DFT results

r²SCAN+U fit to orders gives Fe<sub>9</sub>O<sub>10</sub> (P-1, no. 2) (transition: Curie) a Curie-Weiss temperature from energy mapping of -64 K.